Relaxed structures from a DFT study of an As vacancy near the interface of pseudomorphic In0.5Ga0.5P on GaAs(001)

They can include metastable forms and reference structures, such as a clean host or a free molecule. Learned potentials proposed many of the starting structures, and made any amorphous part.

A periodic cell (As47Ga76In20P48, charge -1), relaxed in r2SCAN:
191
Lattice="11.3359 0 0 0 11.3359 0 0 0 33.8213" pbc="T T T"
Ga 2.827 2.844 0.633
Ga 8.496 2.843 0.63
Ga 2.828 8.511 0.63
Ga 8.496 8.511 0.632
Ga 5.662 0.009 0.663
Ga 11.33 0.01 0.664
Ga 5.661 5.677 0.664
Ga 11.33 5.677 0.663
As 1.394 1.455 2.07
As 7.063 1.453 2.066
As 4.25 4.246 2.07
As 9.919 4.245 2.067
As 1.395 7.123 2.065
As 7.063 7.122 2.068
As 4.252 9.913 2.067
As 9.919 9.914 2.068
Ga 2.826 0.02 3.469
Ga 8.492 0.021 3.471
Ga 5.659 2.853 3.509
Ga 11.326 2.858 3.514
Ga 2.821 5.691 3.471
Ga 8.492 5.688 3.469
Ga 5.659 8.523 3.512
Ga 11.327 8.523 3.509
As 4.234 1.436 4.907
As 9.898 1.437 4.909
As 1.403 4.294 4.912
As 7.076 4.284 4.906
As 4.231 7.106 4.909
As 9.901 7.105 4.905
As 1.408 9.953 4.906
As 7.075 9.954 4.91
Ga 5.655 0.033 6.341
Ga 11.325 0.033 6.333
Ga 2.822 2.87 6.327
Ga 8.486 2.866 6.337
Ga 5.653 5.696 6.333
Ga 11.316 5.708 6.347
Ga 2.82 8.535 6.336
Ga 8.492 8.532 6.331
As 1.398 1.465 7.74
As 4.236 4.284 7.749
As 7.068 7.119 7.743
As 9.906 9.954 7.747
As 7.064 1.459 7.759
As 9.893 4.29 7.757
As 1.398 7.133 7.76
As 4.229 9.961 7.755
Ga 8.494 0.042 9.175
Ga 2.814 0.062 9.178
Ga 5.648 2.879 9.194
Ga 11.324 2.883 9.175
Ga 2.812 5.7 9.177
Ga 8.465 5.704 9.192
Ga 5.652 8.536 9.165
Ga 11.326 8.565 9.195
As 4.213 1.484 10.614
As 9.907 1.472 10.586
As 1.404 4.284 10.598
As 7.041 4.296 10.628
As 4.233 7.125 10.576
As 9.909 7.121 10.58
As 1.391 10.018 10.61
As 7.064 9.96 10.573
Ga 5.649 0.051 11.993
Ga 8.506 2.884 12.026
Ga 11.323 5.708 12.019
Ga 8.489 8.543 11.985
Ga 2.819 8.562 11.974
Ga 0.001 0.135 12.074
Ga 2.799 2.888 12.088
Ga 5.579 5.696 12.063
As 7.063 1.459 13.413
As 9.947 4.268 13.449
As 1.431 7.144 13.375
As 7.074 7.114 13.388
As 4.231 9.974 13.401
As 9.887 9.995 13.384
As 1.348 1.585 13.581
As 4.104 4.363 13.551
Ga 11.298 8.534 14.735
Ga 2.77 0.019 14.825
Ga 8.488 0.039 14.845
Ga 5.645 2.918 14.79
Ga 8.509 5.702 14.799
Ga 5.683 8.55 14.781
Ga 2.611 5.781 15.114
Ga 0.024 3.128 15.22
As 4.299 1.4 16.188
As 9.909 1.429 16.245
As 7.12 4.219 16.219
As 10.062 7.003 16.17
As 4.325 7.165 16.215
As 1.414 9.859 16.217
As 7.138 9.86 16.22
Ga 0.613 5.325 16.724
Ga 5.712 5.673 17.561
Ga 8.599 8.402 17.632
Ga 5.711 11.274 17.637
Ga 11.324 11.291 17.58
Ga 8.535 2.819 17.714
Ga 2.86 8.458 17.674
Ga 3.051 2.582 17.868
P 1.48 6.815 18.742
P 9.973 4.371 18.771
P 4.219 4.325 18.917
P 7.183 6.956 18.934
P 9.898 9.943 18.94
P 1.443 1.285 18.973
P 7.147 1.29 18.954
P 4.207 9.981 18.952
In 0.048 8.331 20.223
In 11.277 2.876 20.297
Ga 8.589 5.571 20.285
Ga 2.807 5.653 20.324
In 5.697 8.458 20.333
In 5.688 2.786 20.365
Ga 2.845 11.279 20.399
Ga 8.524 11.285 20.367
P 9.806 7.043 21.741
P 4.131 7.053 21.75
P 1.533 9.802 21.724
P 4.118 1.4 21.788
P 9.81 1.397 21.759
P 1.552 4.201 21.753
P 7.245 4.209 21.753
P 7.229 9.865 21.776
In 0.014 11.273 23.136
Ga 2.827 2.812 23.199
Ga 8.511 2.791 23.186
In 0.012 5.633 23.163
In 5.684 5.63 23.157
Ga 2.846 8.457 23.181
Ga 8.529 8.454 23.177
In 5.681 11.299 23.178
P 1.531 1.371 24.594
P 7.209 1.388 24.613
P 4.14 4.226 24.607
P 9.807 4.219 24.603
P 1.542 7.053 24.608
P 7.213 7.053 24.599
P 4.134 9.884 24.603
P 9.811 9.885 24.602
In 0.003 2.798 26.024
In 5.673 2.81 26.034
Ga 2.841 5.644 26.023
Ga 8.509 5.64 26.018
In 0.01 8.475 26.032
In 5.678 8.472 26.026
Ga 2.837 11.309 26.017
Ga 8.511 11.306 26.018
P 1.533 4.237 27.447
P 4.133 1.385 27.451
P 9.802 1.384 27.455
P 7.203 4.244 27.454
P 4.138 7.056 27.455
P 9.804 7.053 27.451
P 1.535 9.911 27.454
P 7.203 9.909 27.451
Ga 2.834 2.819 28.85
Ga 8.503 2.819 28.852
In 0.003 5.649 28.898
In 5.671 5.654 28.903
Ga 2.838 8.489 28.853
Ga 8.505 8.486 28.851
In 0.003 11.321 28.903
In 5.67 11.32 28.899
P 1.545 1.436 30.301
P 7.212 1.435 30.3
P 4.116 4.217 30.299
P 9.784 4.218 30.301
P 1.545 7.102 30.297
P 7.214 7.104 30.301
P 4.117 9.887 30.302
P 9.784 9.885 30.3
Ga 2.832 -0.001 31.701
In -0.001 2.832 31.746
In 5.666 2.832 31.745
Ga 2.832 5.666 31.7
Ga 8.5 5.666 31.701
In 0 8.499 31.745
In 5.668 8.5 31.746
Ga 8.5 11.333 31.7
P 4.182 1.333 33.153
P 9.851 1.332 33.151
P 1.471 4.346 33.151
P 7.139 4.346 33.151
P 4.183 7 33.151
P 9.851 7 33.151
P 1.471 10.014 33.151
P 7.14 10.014 33.152

A periodic cell (As47Ga76In20P48, charge -1), relaxed in r2SCAN:
191
Lattice="11.3359 0 0 0 11.3359 0 0 0 33.8213" pbc="T T T"
Ga 2.843 2.827 0.631
Ga 8.512 2.827 0.632
Ga 2.844 8.494 0.632
Ga 8.511 8.495 0.631
Ga 0.01 5.661 0.665
Ga 5.677 5.662 0.663
Ga 0.009 11.33 0.664
Ga 5.677 11.33 0.664
As 1.421 1.428 2.067
As 7.09 1.427 2.068
As 4.279 4.219 2.065
As 9.947 4.218 2.07
As 1.423 7.094 2.07
As 7.089 7.096 2.067
As 4.278 9.886 2.068
As 9.945 9.887 2.066
Ga 0.024 2.825 3.514
Ga 5.689 2.826 3.509
Ga 2.857 5.656 3.471
Ga 8.522 5.66 3.469
Ga 0.02 8.493 3.509
Ga 5.689 8.493 3.512
Ga 2.854 11.327 3.469
Ga 8.523 11.326 3.471
As 4.274 1.397 4.905
As 9.942 1.394 4.909
As 1.457 4.241 4.912
As 7.116 4.246 4.906
As 4.275 7.063 4.909
As 9.941 7.065 4.906
As 1.447 9.913 4.906
As 7.118 9.913 4.911
Ga 2.874 2.816 6.343
Ga 8.535 2.824 6.329
Ga 0.036 5.658 6.33
Ga 5.702 5.655 6.339
Ga 2.863 8.488 6.33
Ga 8.536 8.49 6.337
Ga 0.032 11.322 6.34
Ga 5.699 11.328 6.334
As 7.122 1.407 7.747
As 9.966 4.233 7.739
As 1.451 7.073 7.749
As 4.285 9.904 7.742
As 1.457 1.393 7.756
As 4.298 4.233 7.759
As 7.128 7.066 7.754
As 9.96 9.899 7.758
Ga 0.05 2.824 9.173
Ga 5.731 2.827 9.194
Ga 2.866 5.648 9.175
Ga 8.565 5.651 9.177
Ga 0.046 8.485 9.194
Ga 5.703 8.489 9.163
Ga 2.871 11.303 9.191
Ga 8.545 11.33 9.174
As 4.286 1.412 10.58
As 9.974 1.409 10.585
As 1.451 4.239 10.596
As 7.187 4.227 10.607
As 4.29 7.071 10.574
As 9.986 7.051 10.613
As 1.462 9.881 10.628
As 7.128 9.899 10.572
Ga 0.05 0.011 12.025
Ga 2.874 2.825 12.023
Ga 5.731 5.658 11.965
Ga 8.555 8.486 11.996
Ga 5.71 11.326 11.98
Ga 8.637 2.837 12.076
Ga 0.054 5.632 12.082
Ga 2.864 8.421 12.062
As 7.16 1.384 13.382
As 4.319 4.27 13.369
As 7.138 7.066 13.398
As 4.283 9.915 13.387
As 9.965 9.904 13.414
As 1.43 1.449 13.454
As 1.524 6.944 13.542
As 10.088 4.188 13.579
Ga 5.702 2.795 14.735
Ga 2.868 0.01 14.8
Ga 8.519 5.606 14.824
Ga 0.083 8.481 14.791
Ga 5.722 8.525 14.777
Ga 8.543 11.326 14.847
Ga 2.964 5.478 15.088
Ga 0.288 2.866 15.225
As 4.159 1.572 16.166
As 7.036 4.237 16.217
As 9.887 7.147 16.185
As 4.329 7.18 16.215
As 1.395 9.944 16.22
As 7.037 9.966 16.222
As 9.923 1.419 16.252
Ga 2.505 3.499 16.682
Ga 5.566 0.098 17.603
Ga 8.454 2.819 17.617
Ga 5.63 5.695 17.641
Ga 2.843 8.55 17.595
Ga 11.315 0.019 17.689
Ga 8.435 8.541 17.672
Ga 11.087 5.878 17.828
P 4.01 4.344 18.735
P 1.503 1.413 18.791
P 7.079 1.363 18.942
P 1.468 7.021 18.915
P 4.154 10.044 18.939
P 9.818 4.299 18.976
P 7.12 7.007 18.955
P 9.815 9.999 18.956
In 5.491 2.881 20.219
Ga 2.729 0.07 20.297
In 0.043 2.762 20.299
Ga 2.825 5.639 20.323
In 5.627 8.527 20.335
Ga 8.449 0.016 20.371
Ga 8.444 5.67 20.402
In 11.29 8.515 20.364
P 4.062 1.444 21.746
P 7.109 4.213 21.724
P 4.077 7.104 21.749
P 9.753 1.45 21.758
P 1.516 4.238 21.756
P 9.758 7.09 21.791
P 1.52 9.919 21.761
P 7.176 9.912 21.782
In 5.617 0.024 23.153
In 11.294 0.007 23.161
Ga 2.801 2.843 23.188
Ga 8.437 2.836 23.166
In 5.625 5.677 23.16
In 11.315 5.654 23.177
Ga 2.797 8.505 23.187
Ga 8.468 8.508 23.206
P 1.502 1.419 24.604
P 7.165 1.417 24.606
P 9.753 4.245 24.593
P 4.104 4.255 24.611
P 1.508 7.083 24.612
P 7.167 7.082 24.608
P 4.102 9.925 24.601
P 9.775 9.923 24.614
Ga 2.805 0.003 26.018
Ga 8.472 0.004 26.021
In 5.641 2.84 26.035
In 11.299 2.835 26.024
Ga 2.81 5.669 26.027
Ga 8.475 5.666 26.019
In 5.638 8.51 26.029
In 11.313 8.504 26.036
P 4.113 1.404 27.452
P 9.78 1.403 27.455
P 1.508 4.256 27.451
P 7.183 4.26 27.457
P 4.116 7.074 27.456
P 9.782 7.069 27.452
P 1.516 9.928 27.457
P 7.181 9.927 27.454
In 5.652 0.002 28.901
In 11.321 0.001 28.902
Ga 2.815 2.831 28.851
Ga 8.487 2.833 28.855
In 5.654 5.67 28.904
In 11.321 5.668 28.901
Ga 2.82 8.501 28.855
Ga 8.487 8.499 28.852
P 1.54 1.436 30.303
P 7.207 1.437 30.302
P 4.111 4.22 30.298
P 9.781 4.22 30.302
P 1.54 7.105 30.301
P 7.21 7.105 30.303
P 4.113 9.888 30.302
P 9.78 9.887 30.3
In 5.664 2.833 31.745
In 11.334 2.832 31.747
Ga 2.832 5.663 31.7
Ga 8.501 5.664 31.702
In 5.666 8.5 31.747
In 11.333 8.499 31.746
Ga 2.832 11.331 31.702
Ga 8.499 11.331 31.701
P 4.194 1.319 33.152
P 9.862 1.319 33.151
P 1.483 4.333 33.153
P 7.151 4.332 33.153
P 4.194 6.987 33.151
P 9.863 6.987 33.153
P 1.483 10 33.153
P 7.151 10.001 33.153

A periodic cell (As47Ga76In20P48, net moment 1 μB), relaxed in r2SCAN:
191
Lattice="11.3359 0 0 0 11.3359 0 0 0 33.8213" pbc="T T T"
Ga 2.834 2.842 0.63
Ga 8.503 2.842 0.63
Ga 2.834 8.509 0.629
Ga 8.502 8.509 0.629
Ga 0 0.009 0.663
Ga 5.668 0.007 0.662
Ga 0 5.676 0.662
Ga 5.668 5.676 0.662
As 1.403 1.453 2.068
As 7.072 1.45 2.064
As 4.26 4.242 2.066
As 9.929 4.242 2.067
As 1.404 7.119 2.064
As 7.071 7.119 2.066
As 4.26 9.91 2.066
As 9.927 9.91 2.065
Ga 2.835 0.017 3.465
Ga 8.502 0.017 3.464
Ga 0.001 2.856 3.51
Ga 5.669 2.851 3.503
Ga 2.834 5.686 3.464
Ga 8.502 5.686 3.464
Ga 0.001 8.52 3.503
Ga 5.669 8.52 3.508
As 4.246 1.431 4.904
As 9.911 1.432 4.904
As 1.421 4.288 4.911
As 7.088 4.28 4.902
As 4.242 7.099 4.905
As 9.912 7.102 4.903
As 1.419 9.948 4.902
As 7.088 9.95 4.907
Ga 0.001 0.028 6.325
Ga 5.669 0.029 6.331
Ga 2.838 2.861 6.324
Ga 8.501 2.861 6.324
Ga 0 5.707 6.335
Ga 5.667 5.691 6.324
Ga 2.832 8.529 6.324
Ga 8.505 8.53 6.325
As 1.416 1.45 7.74
As 4.254 4.279 7.748
As 9.92 4.28 7.741
As 7.083 7.113 7.739
As 4.245 9.95 7.744
As 9.92 9.953 7.746
As 7.082 1.453 7.752
As 1.409 7.136 7.759
Ga 2.83 0.036 9.168
Ga 8.508 0.039 9.168
Ga 0.006 2.873 9.161
Ga 5.671 2.871 9.181
Ga 2.825 5.697 9.16
Ga 8.503 5.7 9.161
Ga 5.666 8.532 9.152
Ga 0.004 8.57 9.192
As 4.236 1.459 10.592
As 9.93 1.463 10.586
As 1.417 4.279 10.585
As 7.1 4.284 10.598
As 4.241 7.123 10.566
As 9.922 7.122 10.574
As 1.406 10.01 10.631
As 7.079 9.953 10.567
Ga 5.663 0.034 11.983
Ga 2.819 2.863 12.036
Ga 8.536 2.871 12.024
Ga 5.649 5.704 11.985
Ga 11.333 5.705 11.995
Ga 2.829 8.538 11.99
Ga 8.505 8.545 11.98
Ga 0.015 0.139 12.088
As 7.097 1.433 13.4
As 4.227 4.302 13.423
As 1.435 7.093 13.403
As 7.066 7.128 13.377
As 4.227 9.975 13.402
As 9.921 9.969 13.399
As 9.95 4.302 13.453
As 1.371 1.623 13.59
Ga 2.775 0.032 14.821
Ga 8.525 0.04 14.837
Ga 5.684 2.884 14.768
Ga 8.476 5.715 14.788
Ga 5.656 8.538 14.782
Ga 11.327 8.507 14.764
Ga 2.744 5.625 14.926
Ga 0.068 3.239 15.199
As 4.294 1.417 16.179
As 9.96 1.479 16.225
As 7.106 4.224 16.213
As 4.275 7.104 16.194
As 9.963 7.061 16.186
As 1.407 9.876 16.217
As 7.11 9.89 16.206
Ga 0.069 5.304 17.232
Ga 5.692 5.667 17.569
Ga 2.823 8.434 17.633
Ga 8.534 8.459 17.639
Ga 5.679 11.279 17.629
Ga 11.32 11.313 17.584
Ga 8.492 2.781 17.67
Ga 3.046 2.617 17.843
P 1.434 6.811 18.76
P 4.21 4.331 18.926
P 9.887 4.298 18.872
P 7.152 6.977 18.928
P 4.179 9.957 18.929
P 9.879 9.968 18.932
P 1.456 1.296 18.955
P 7.128 1.286 18.952
In 0.021 8.367 20.238
In 11.313 2.83 20.349
Ga 2.79 5.641 20.334
Ga 8.534 5.637 20.33
In 5.669 8.468 20.345
In 5.677 2.79 20.371
Ga 2.844 11.276 20.389
Ga 8.509 11.291 20.374
P 4.104 7.056 21.745
P 1.525 9.814 21.722
P 4.112 1.395 21.782
P 9.791 1.396 21.77
P 1.546 4.206 21.772
P 7.233 4.216 21.755
P 9.801 7.062 21.754
P 7.214 9.87 21.776
Ga 2.827 2.804 23.21
Ga 8.504 2.803 23.201
In 0.001 5.64 23.182
In 5.664 5.638 23.163
Ga 2.831 8.462 23.189
Ga 8.511 8.467 23.194
In 0.004 11.275 23.152
In 5.672 11.303 23.189
P 1.525 1.372 24.597
P 7.202 1.395 24.613
P 4.134 4.225 24.608
P 9.799 4.224 24.61
P 1.534 7.059 24.612
P 7.2 7.056 24.599
P 4.126 9.885 24.603
P 9.802 9.887 24.608
In 0 2.801 26.034
In 5.668 2.814 26.045
Ga 2.836 5.646 26.029
Ga 8.499 5.645 26.026
In 0.002 8.479 26.044
In 5.669 8.476 26.036
Ga 2.832 11.309 26.025
Ga 8.505 11.312 26.027
P 1.531 4.239 27.448
P 4.13 1.385 27.452
P 9.8 1.385 27.456
P 7.199 4.247 27.457
P 4.133 7.055 27.455
P 9.798 7.054 27.454
P 1.532 9.913 27.457
P 7.199 9.912 27.451
Ga 2.833 2.82 28.855
Ga 8.502 2.821 28.857
In 0.001 5.652 28.903
In 5.669 5.656 28.91
Ga 2.835 8.489 28.857
Ga 8.501 8.489 28.855
In 0.001 11.323 28.91
In 5.669 11.322 28.905
P 1.546 1.436 30.302
P 7.213 1.435 30.3
P 4.116 4.216 30.3
P 9.786 4.217 30.301
P 1.545 7.102 30.298
P 7.214 7.105 30.302
P 4.118 9.885 30.301
P 9.784 9.885 30.301
In 0.002 2.833 31.748
In 5.669 2.832 31.748
Ga 2.834 5.665 31.701
Ga 8.503 5.666 31.702
In 0.002 8.499 31.747
In 5.669 8.501 31.748
Ga 2.835 11.334 31.702
Ga 8.502 11.334 31.702
P 4.187 1.33 33.152
P 9.856 1.33 33.151
P 1.476 4.344 33.152
P 7.144 4.344 33.151
P 4.187 6.998 33.15
P 9.856 6.998 33.151
P 1.476 10.012 33.151
P 7.144 10.012 33.151

A periodic cell (As47Ga76In20P48, net moment 1 μB), relaxed in r2SCAN:
191
Lattice="11.3359 0 0 0 11.3359 0 0 0 33.8213" pbc="T T T"
Ga 2.845 2.84 0.634
Ga 8.514 2.84 0.636
Ga 2.846 8.508 0.634
Ga 8.513 8.508 0.635
Ga 0.011 0.008 0.668
Ga 5.679 0.007 0.667
Ga 0.011 5.674 0.668
Ga 5.679 5.675 0.667
As 1.422 1.444 2.072
As 7.09 1.442 2.07
As 4.278 4.234 2.07
As 9.948 4.234 2.074
As 1.421 7.111 2.071
As 7.089 7.111 2.071
As 4.278 9.902 2.071
As 9.945 9.902 2.07
Ga 2.855 0.007 3.47
Ga 8.523 0.007 3.47
Ga 0.025 2.843 3.516
Ga 5.689 2.842 3.509
Ga 2.855 5.675 3.469
Ga 8.523 5.676 3.47
Ga 0.02 8.51 3.509
Ga 5.689 8.51 3.513
As 4.274 1.415 4.908
As 9.94 1.414 4.909
As 1.454 4.267 4.917
As 7.114 4.264 4.908
As 4.271 7.081 4.91
As 9.939 7.085 4.909
As 1.446 9.932 4.907
As 7.116 9.933 4.913
Ga 0.03 0.007 6.333
Ga 5.699 0.011 6.334
Ga 2.876 2.842 6.335
Ga 8.533 2.844 6.327
Ga 0.029 5.681 6.334
Ga 5.697 5.674 6.332
Ga 2.861 8.509 6.326
Ga 8.534 8.511 6.333
As 1.449 1.428 7.745
As 9.953 4.258 7.746
As 7.119 7.088 7.748
As 4.28 9.925 7.744
As 7.123 1.427 7.751
As 4.303 4.25 7.764
As 1.448 7.098 7.754
As 9.957 9.923 7.756
Ga 2.869 0.011 9.165
Ga 8.544 0.015 9.173
Ga 0.041 2.85 9.166
Ga 5.738 2.846 9.198
Ga 2.865 5.667 9.165
Ga 8.539 5.673 9.174
Ga 0.04 8.515 9.187
Ga 5.7 8.508 9.157
As 4.29 1.43 10.579
As 9.967 1.439 10.591
As 7.177 4.249 10.636
As 1.448 4.259 10.591
As 4.29 7.085 10.569
As 9.961 7.08 10.595
As 1.452 9.947 10.603
As 7.122 9.921 10.572
Ga 0.039 0.048 12.029
Ga 5.714 0.012 11.981
Ga 2.873 2.84 12.005
Ga 0.029 5.662 12.036
Ga 5.702 5.672 11.993
Ga 2.873 8.495 11.989
Ga 8.538 8.506 11.992
Ga 8.642 2.858 12.096
As 7.133 1.425 13.403
As 4.259 4.283 13.412
As 1.464 7.074 13.418
As 7.139 7.066 13.405
As 4.301 9.911 13.38
As 9.94 9.945 13.404
As 1.467 1.46 13.465
As 10.129 4.217 13.594
Ga 8.544 0.033 14.841
Ga 5.675 2.835 14.768
Ga 8.535 5.617 14.823
Ga 0.05 8.527 14.77
Ga 5.706 8.496 14.787
Ga 2.882 11.316 14.79
Ga 2.777 5.593 14.926
Ga 0.413 2.926 15.215
As 4.226 1.469 16.185
As 9.977 1.478 16.227
As 7.058 4.236 16.222
As 4.261 7.122 16.197
As 9.908 7.147 16.178
As 1.405 9.933 16.217
As 7.072 9.938 16.21
Ga 2.482 2.884 17.282
Ga 5.632 0.033 17.612
Ga 8.482 2.818 17.622
Ga 5.605 5.66 17.604
Ga 2.842 8.531 17.606
Ga 11.283 11.326 17.637
Ga 8.447 8.516 17.666
Ga 11.134 5.873 17.795
P 4.013 4.295 18.766
P 1.436 1.348 18.886
P 7.11 1.348 18.938
P 1.479 7.015 18.926
P 7.098 6.986 18.933
P 4.178 10.018 18.935
P 9.833 4.319 18.956
P 9.821 9.99 18.954
In 5.541 2.858 20.246
Ga 2.808 0.031 20.34
Ga 2.817 5.626 20.339
Ga 8.462 0.007 20.379
In -0.001 2.814 20.354
Ga 8.447 5.677 20.39
In 5.641 8.506 20.351
In 11.301 8.51 20.369
P 7.133 4.217 21.728
P 4.086 7.083 21.75
P 4.089 1.445 21.763
P 9.759 1.435 21.773
P 1.523 4.237 21.779
P 9.76 7.091 21.784
P 1.531 9.918 21.76
P 7.186 9.905 21.782
In 5.637 0.012 23.176
In 11.311 0.003 23.182
Ga 2.811 2.837 23.21
Ga 8.449 2.835 23.183
In 5.639 5.67 23.175
In 11.313 5.664 23.193
Ga 2.81 8.497 23.192
Ga 8.477 8.506 23.215
P 1.513 1.418 24.616
P 7.175 1.419 24.613
P 9.761 4.245 24.601
P 4.114 4.253 24.618
P 1.514 7.088 24.614
P 7.176 7.083 24.612
P 4.11 9.917 24.604
P 9.784 9.92 24.618
Ga 2.816 -0.001 26.031
Ga 8.483 0.005 26.032
In 11.308 2.838 26.039
Ga 2.817 5.672 26.035
Ga 8.481 5.669 26.031
In 5.648 8.508 26.042
In 5.65 2.84 26.05
In 11.321 8.506 26.05
P 4.12 1.404 27.458
P 9.787 1.406 27.46
P 1.515 4.263 27.455
P 7.189 4.265 27.463
P 4.121 7.076 27.46
P 9.788 7.072 27.457
P 1.522 9.932 27.463
P 7.188 9.932 27.458
In 5.66 0.005 28.913
In 11.328 0.006 28.913
Ga 2.822 2.837 28.858
Ga 8.494 2.838 28.864
In 5.66 5.675 28.914
In 11.327 5.673 28.912
Ga 2.827 8.506 28.864
Ga 8.493 8.505 28.86
P 1.544 1.446 30.307
P 7.212 1.445 30.307
P 4.114 4.226 30.303
P 9.785 4.227 30.307
P 1.544 7.113 30.307
P 7.213 7.114 30.307
P 4.117 9.895 30.307
P 9.784 9.894 30.305
Ga 2.836 0.006 31.707
Ga 8.504 0.005 31.707
Ga 2.836 5.673 31.707
Ga 8.504 5.673 31.708
In 0.002 2.841 31.753
In 5.669 2.842 31.752
In 0.002 8.509 31.753
In 5.671 8.509 31.754
P 4.196 1.331 33.156
P 9.865 1.331 33.156
P 1.485 4.345 33.157
P 7.153 4.345 33.157
P 4.196 6.998 33.156
P 9.864 6.999 33.157
P 1.485 10.013 33.157
P 7.153 10.013 33.157

A periodic cell (As47Ga76In20P48, charge +1), relaxed in r2SCAN:
191
Lattice="11.3359 0 0 0 11.3359 0 0 0 33.8213" pbc="T T T"
Ga 2.838 2.832 0.626
Ga 8.506 2.83 0.626
Ga 2.838 8.498 0.627
Ga 8.506 8.499 0.626
Ga 0.005 5.665 0.66
Ga 5.671 5.665 0.66
Ga 0.004 11.333 0.66
Ga 5.672 11.333 0.659
As 1.411 1.433 2.063
As 7.08 1.431 2.064
As 4.267 4.223 2.064
As 9.937 4.223 2.063
As 1.412 7.098 2.066
As 7.079 7.1 2.063
As 4.268 9.891 2.063
As 9.935 9.891 2.063
Ga 0.004 2.824 3.498
Ga 5.672 2.823 3.497
Ga 2.838 5.655 3.46
Ga 8.506 5.658 3.453
Ga 0.003 8.491 3.497
Ga 5.672 8.492 3.498
Ga 2.837 11.326 3.453
Ga 8.505 11.324 3.458
As 4.252 1.393 4.897
As 9.92 1.395 4.899
As 1.427 4.241 4.905
As 7.096 4.246 4.895
As 4.253 7.063 4.9
As 9.918 7.063 4.897
As 1.427 9.914 4.895
As 7.095 9.911 4.902
Ga 2.839 2.808 6.315
Ga 8.505 2.818 6.307
Ga 0.001 5.653 6.314
Ga 5.675 5.65 6.313
Ga 2.837 8.487 6.308
Ga 8.504 8.481 6.313
Ga 0.005 11.318 6.312
Ga 5.668 11.317 6.315
As 1.427 1.382 7.743
As 7.088 1.4 7.73
As 4.258 4.229 7.732
As 9.92 4.23 7.736
As 1.42 7.07 7.732
As 7.09 7.062 7.742
As 4.255 9.893 7.738
As 9.927 9.896 7.733
Ga 0.011 2.814 9.134
Ga 5.669 2.808 9.143
Ga 2.84 5.65 9.14
Ga 0.003 8.479 9.149
Ga 8.502 11.31 9.136
Ga 8.505 5.642 9.16
Ga 5.666 8.473 9.151
Ga 2.835 11.29 9.168
As 9.933 1.393 10.549
As 4.254 1.393 10.569
As 1.421 4.232 10.558
As 7.068 4.23 10.582
As 4.249 7.057 10.579
As 9.933 7.061 10.578
As 1.433 9.845 10.607
As 7.088 9.89 10.562
Ga 8.496 2.791 11.95
Ga 2.864 2.849 11.966
Ga 5.642 5.646 12.01
Ga 0.052 5.674 11.985
Ga 8.504 8.477 11.975
Ga 5.666 11.3 11.969
Ga 11.329 11.29 11.953
Ga 2.829 8.397 12.063
As 1.466 1.375 13.365
As 7.111 1.367 13.376
As 9.898 4.285 13.37
As 7.087 7.06 13.399
As 4.241 9.9 13.401
As 9.934 9.886 13.396
As 4.219 4.238 13.454
As 1.475 6.909 13.549
Ga 11.114 2.594 14.545
Ga 5.69 2.796 14.745
Ga 8.465 5.643 14.849
Ga 0.052 8.471 14.769
Ga 5.637 8.458 14.789
Ga 8.492 11.281 14.812
Ga 2.857 11.317 14.851
Ga 2.737 5.317 15.177
As 9.902 1.419 16.244
As 4.253 1.482 16.199
As 7.034 4.23 16.224
As 4.222 7.055 16.226
As 9.914 7.127 16.187
As 1.404 9.899 16.221
As 7.04 9.89 16.218
Ga 2.806 3.143 17.363
Ga 0.047 0.038 17.628
Ga 5.656 0.037 17.621
Ga 8.472 2.866 17.639
Ga 5.681 5.724 17.647
Ga 2.859 8.521 17.632
Ga 8.499 8.547 17.674
Ga 11.176 5.883 17.808
P 1.525 1.496 18.79
P 7.145 1.354 18.939
P 4.188 4.383 18.913
P 4.196 10.033 18.932
P 9.882 10.046 18.936
P 9.864 4.331 18.956
P 1.501 7.029 18.959
P 7.162 7.039 18.957
Ga 2.839 0.103 20.3
In 0.045 2.834 20.35
In 5.649 2.858 20.335
Ga 8.511 0.028 20.386
Ga 2.852 5.672 20.401
Ga 8.497 5.707 20.407
In 5.669 8.54 20.368
In 11.332 8.552 20.384
P 1.57 9.981 21.736
P 4.119 1.463 21.77
P 9.804 1.461 21.77
P 1.551 4.258 21.79
P 7.206 4.256 21.768
P 4.124 7.129 21.779
P 9.801 7.125 21.791
P 7.224 9.935 21.784
In 0.007 0.025 23.192
In 5.668 0.029 23.19
Ga 2.839 2.857 23.223
Ga 8.508 2.859 23.208
In 0.009 5.691 23.209
In 5.67 5.694 23.198
Ga 8.505 8.529 23.226
Ga 2.839 8.551 23.197
P 1.54 1.438 24.622
P 7.209 1.443 24.612
P 4.141 4.271 24.622
P 9.803 4.271 24.619
P 1.545 7.125 24.609
P 7.207 7.107 24.622
P 4.139 9.945 24.616
P 9.812 9.941 24.619
Ga 2.838 0.019 26.044
Ga 8.506 0.021 26.038
Ga 2.84 5.696 26.035
Ga 8.506 5.686 26.043
In 0.002 2.852 26.056
In 5.675 2.853 26.056
In 0.005 8.522 26.058
In 5.669 8.522 26.054
P 4.141 1.42 27.463
P 9.807 1.419 27.463
P 1.54 4.284 27.457
P 7.208 4.279 27.465
P 4.14 7.09 27.463
P 9.809 7.088 27.462
P 1.541 9.947 27.465
P 7.208 9.948 27.459
In 0.003 0.012 28.917
In 5.672 0.011 28.917
Ga 2.838 2.849 28.861
Ga 8.506 2.845 28.866
In 0.004 5.68 28.916
In 5.671 5.68 28.917
Ga 2.838 8.514 28.866
Ga 8.505 8.514 28.863
P 1.555 1.453 30.304
P 7.222 1.451 30.307
P 4.125 4.233 30.305
P 9.794 4.232 30.306
P 1.554 7.119 30.307
P 7.223 7.12 30.306
P 4.126 9.9 30.307
P 9.793 9.9 30.305
Ga 2.838 0.005 31.704
Ga 8.506 0.004 31.705
Ga 2.838 5.672 31.705
Ga 8.506 5.672 31.705
In 0.004 2.838 31.751
In 5.67 2.838 31.75
In 0.003 8.506 31.751
In 5.671 8.505 31.751
P 4.195 1.327 33.153
P 9.863 1.327 33.153
P 1.484 4.341 33.153
P 7.152 4.341 33.153
P 4.195 6.995 33.153
P 9.863 6.995 33.154
P 1.484 10.009 33.153
P 7.152 10.009 33.153
